## stannic oxide [Pnma], cell parameters taken from PbO2
hybrid DFT (HSE06) results
calculated smallest direct gap: 2.008 eV
experiment: SnO2 (P42/mnm): band gap 3.5 eV (n-type electrode)

## TiTcPtAl [F-43m]
DFT (r2SCAN) results
formation energy: -1.0 eV/atom

## Sc4NiAu2Ga [R-3m]
DFT (r2SCAN) results
density of states within about 0.2 eV of the Fermi level: 0.608 states/eV per atom
shear modulus (Hill average): 39.26 GPa
Young's modulus (Hill average): 105.0 GPa
elastic constant C11: 165.1 GPa
elastic constant C12: 89.26 GPa
elastic constant C13: 69.76 GPa

## TmMn2Sn2 [I4/mmm], cell parameters taken from TmMn2Ge2
DFT (PBEsol) results
density of states within about 0.2 eV of the Fermi level: 2.403 states/eV per atom
spin polarisation near the Fermi level: -79.64 %
largest spin moment on one atom: 1.920 μB